{"formula": "dissociation of adsorbed MoO2Br2 into adsorbed MoOBr2 and O on CO-precovered Mo(321) (7.2 CO per nm²)", "case": "1.11 nm² cell", "xc": "RPBE//rev-vdW-DF2", "remark": "the layer rearranges into a higher form than its reference, and a lower one may exist", "transition-state energy referenced to the vapour-phase reactant [eV]": -1.79, "change in transition-state energy from the clean surface, with both energies relative to the gas [eV]": 2.40}
{"formula": "the reaction CH3OH* → CH2OH* + H* on Rh(211) precovered with 9.4 CO per nm²", "case": "1.07 nm² cell", "xc": "rev-vdW-DF2", "remark": "this method missed its lab check on clean surfaces' barriers; the barrier may be far too high, as the path may not begin at the reactant's lowest pose; any barrier to entering the layer is left out", "transition-state energy referenced to the vapour-phase reactant [eV]": 0.19}
{"formula": "surface reaction Si2H6(ads) → 2 SiH3(ads) on Ru(0001) with 2.5 preadsorbed acetylacetonate ligands per nm²", "case": "1.59 nm² cell, acac: acetylacetonate", "xc": "rev-vdW-DF2", "remark": "this method missed its lab check on clean surfaces' barriers; any barrier to entering the layer is left out", "transition-state energy referenced to the vapour-phase reactant [eV]": -3.67}
{"formula": "cleavage of H2O2* into OOH* and H* on the (111) face of iridium predosed with 2.5 Me-amd per square nanometre", "case": "1.61 nm² cell, Me-amd: N,N'-dimethylacetamidinate", "xc": "RPBE//rev-vdW-DF2", "remark": "any barrier to entering the layer is left out", "transition-state energy referenced to the vapour-phase reactant [eV]": 0.27}